Relaxed structures from a DFT study of the etch step (*Ge)GeH3 + *Ge-H → *Ge + *Ge + GeH4(g) (GeH4 leaving, with a neighbour's H; once the site has reacted with 2 H2) on Ge(111), with one H on each top Ge atom

They can include metastable forms, forms that only their symmetry keeps from distorting, and reference structures, such as a clean host or a free molecule. Many lattices were held, and may come from another functional. Learned potentials proposed many of the starting structures, and made any amorphous part.

A slab (54 Ge and 22 H atoms), relaxed in r2SCAN+rVV10 with the first 27 atoms held:
76
Lattice="11.9997 0 0 -5.9999 10.3921 0 0 0 25" pbc="T T F"
H 0 0 6
H 4 0 6
H 8 0 6
H -2 3.464 6
H 2 3.464 6
H 6 3.464 6
H -4 6.928 6
H 0 6.928 6
H 4 6.928 6
Ge 0 0 7.541
Ge 4 0 7.541
Ge 8 0 7.541
Ge -2 3.464 7.541
Ge 2 3.464 7.541
Ge 6 3.464 7.541
Ge -4 6.928 7.541
Ge 0 6.928 7.541
Ge 4 6.928 7.541
Ge 0 2.309 8.358
Ge 4 2.309 8.358
Ge 8 2.309 8.358
Ge -2 5.773 8.358
Ge 2 5.773 8.358
Ge 6 5.773 8.358
Ge -4 9.237 8.358
Ge 0 9.237 8.358
Ge 4 9.237 8.358
Ge 0.005 2.299 10.793
Ge 8.003 2.301 10.794
Ge 4.005 2.378 10.838
Ge -1.997 5.757 10.794
Ge 1.996 5.781 10.809
Ge 6.01 5.782 10.812
Ge 3.997 9.235 10.789
Ge -3.972 9.251 10.775
Ge -0.029 9.252 10.766
Ge 10.005 1.144 11.613
Ge 2.019 1.158 11.601
Ge 5.994 1.155 11.598
Ge 0.004 4.602 11.616
Ge 8.005 4.604 11.62
Ge -1.997 8.064 11.606
Ge 1.96 8.105 11.551
Ge 6.032 8.103 11.565
Ge 4.005 4.708 11.757
Ge 6.026 1.046 14.028
Ge 2.001 1.064 14.032
Ge -1.996 8.013 14.047
Ge 1.901 8.064 13.957
Ge 6.116 8.079 13.979
Ge 10.008 1.096 14.057
Ge 0.014 4.544 14.056
Ge 7.994 4.542 14.062
Ge 4.013 4.514 14.276
H 3.165 7.286 14.311
H 4.84 7.331 14.368
Ge 10.007 3.404 14.846
Ge -0.005 6.857 14.825
Ge 8.02 6.855 14.835
Ge -1.989 10.32 14.831
Ge 2.019 10.309 14.828
Ge 6.01 10.332 14.836
Ge 1.975 3.326 14.854
Ge 6.041 3.305 14.851
H 1.877 3.272 16.393
H 6.135 3.254 16.392
H 10.015 3.409 16.396
Ge 4.057 5.819 16.363
H -3.979 6.908 16.383
H 0.023 6.908 16.373
H -1.982 10.339 16.381
H 1.986 10.291 16.377
H 6.037 10.324 16.385
H 5.377 6.548 16.629
H 2.885 6.775 16.595
H 3.941 4.665 17.369

A slab (54 Ge and 22 H atoms), relaxed in r2SCAN+rVV10 with the first 27 atoms held:
76
Lattice="11.9997 0 0 -5.9999 10.3921 0 0 0 25" pbc="T T F"
H 0 0 6
H 4 0 6
H 8 0 6
H -2 3.464 6
H 2 3.464 6
H 6 3.464 6
H -4 6.928 6
H 0 6.928 6
H 4 6.928 6
Ge 0 0 7.541
Ge 4 0 7.541
Ge 8 0 7.541
Ge -2 3.464 7.541
Ge 2 3.464 7.541
Ge 6 3.464 7.541
Ge -4 6.928 7.541
Ge 0 6.928 7.541
Ge 4 6.928 7.541
Ge 0 2.309 8.358
Ge 4 2.309 8.358
Ge 8 2.309 8.358
Ge -2 5.773 8.358
Ge 2 5.773 8.358
Ge 6 5.773 8.358
Ge -4 9.237 8.358
Ge 0 9.237 8.358
Ge 4 9.237 8.358
Ge 0 2.311 10.796
Ge 4.013 2.317 10.805
Ge 8.009 2.312 10.799
Ge -1.997 5.774 10.795
Ge 1.994 5.784 10.782
Ge 5.997 5.778 10.799
Ge -3.989 9.242 10.79
Ge 0.019 9.245 10.802
Ge 3.998 9.226 10.801
Ge 10.008 1.144 11.616
Ge 2.011 1.167 11.61
Ge 6.013 1.166 11.638
Ge 0.001 4.62 11.62
Ge 7.999 4.624 11.618
Ge 3.984 4.651 11.648
Ge -1.98 8.093 11.603
Ge 6.015 8.091 11.619
Ge 2.013 8.069 11.666
Ge 2.043 1.181 14.046
Ge -1.942 8.106 14.034
Ge 10.008 1.116 14.059
Ge 6.046 1.172 14.08
Ge -0.051 4.602 14.064
Ge 7.988 4.63 14.061
Ge 3.896 4.797 14.083
Ge 2.162 7.867 14.105
Ge 6.118 8.121 14.054
H 4.884 7.355 14.574
Ge 4.04 0.022 14.84
Ge 9.959 3.424 14.844
Ge 1.978 3.503 14.847
Ge 5.93 3.578 14.847
Ge -3.914 6.942 14.834
Ge 0.038 6.92 14.833
Ge 2.061 10.262 14.841
Ge 0.043 0.03 14.852
H 0.057 0.045 16.403
H 9.972 3.433 16.393
H 1.968 3.464 16.39
H 5.969 3.549 16.392
H -3.899 6.947 16.383
H -0.027 6.911 16.383
H -1.989 10.391 16.39
H 2.041 10.353 16.39
H 3.777 8.319 16.656
H 5.955 7.679 17.665
Ge 4.45 7.742 17.894
H 3.914 6.339 18.148
H 4.153 8.632 19.094

A slab (53 Ge and 18 H atoms), relaxed in r2SCAN+rVV10 with the first 27 atoms held:
71
Lattice="11.9997 0 0 -5.9999 10.3921 0 0 0 25" pbc="T T F"
H 0 0 6
H 4 0 6
H 8 0 6
H -2 3.464 6
H 2 3.464 6
H 6 3.464 6
H -4 6.928 6
H 0 6.928 6
H 4 6.928 6
Ge 0 0 7.541
Ge 4 0 7.541
Ge 8 0 7.541
Ge -2 3.464 7.541
Ge 2 3.464 7.541
Ge 6 3.464 7.541
Ge -4 6.928 7.541
Ge 0 6.928 7.541
Ge 4 6.928 7.541
Ge 0 2.309 8.358
Ge 4 2.309 8.358
Ge 8 2.309 8.358
Ge -2 5.773 8.358
Ge 2 5.773 8.358
Ge 6 5.773 8.358
Ge -4 9.237 8.358
Ge 0 9.237 8.358
Ge 4 9.237 8.358
Ge -0.001 2.312 10.793
Ge 4.015 2.304 10.805
Ge 8.006 2.312 10.798
Ge -2.002 5.772 10.795
Ge 1.996 5.777 10.783
Ge 5.992 5.771 10.799
Ge -3.998 9.238 10.791
Ge 0.015 9.235 10.803
Ge 3.993 9.227 10.8
Ge 10.006 1.146 11.612
Ge 2.007 1.163 11.609
Ge 6.016 1.155 11.642
Ge -0.002 4.618 11.618
Ge 3.983 4.637 11.648
Ge 7.995 4.623 11.622
Ge -1.99 8.089 11.606
Ge 6.004 8.085 11.618
Ge 2.012 8.063 11.667
Ge 2.049 1.18 14.044
Ge -1.949 8.098 14.041
Ge 10.009 1.12 14.052
Ge 6.052 1.157 14.084
Ge -0.053 4.596 14.063
Ge 7.982 4.629 14.066
Ge 3.902 4.779 14.083
Ge 2.161 7.864 14.107
Ge 6.105 8.125 14.052
H 4.865 7.385 14.6
Ge 0.047 0.036 14.842
Ge 4.04 0.015 14.844
Ge 9.954 3.425 14.849
Ge 1.978 3.499 14.846
Ge 5.93 3.561 14.845
Ge -3.93 6.942 14.841
Ge 0.036 6.913 14.83
Ge 2.074 10.255 14.84
H 0.047 0.038 16.391
H 9.969 3.427 16.399
H 1.967 3.455 16.389
H 5.969 3.527 16.39
H -3.932 6.947 16.39
H -0.03 6.901 16.379
H 2.073 10.335 16.391
H -1.987 10.391 16.394
